Simulation summary

Crystal  Space group  Theory  Result  experiment
YFe₃Rh₂  P6/mmm  PBE  cell volume per atom 15.7 A^3/atom  -
Cs₃InCl₆  F4̄3m  r²SCAN  magnetic moment per atom 0.00 Bohr magnetons per atom  -
Tl₃Be₂Br₁₁  R32  r2SCAN+rVV10  magnetic moment per atom 0.00 Bohr magnetons per atom  -
K₂SiF₆  P3̄m1  HSE06  formation enthalpy -3.28 eV per atom  K2SiF6 (Fm-3m): formation enthalpy = -2956 kJ/mol, or -3.4041 eV/atom (298 K)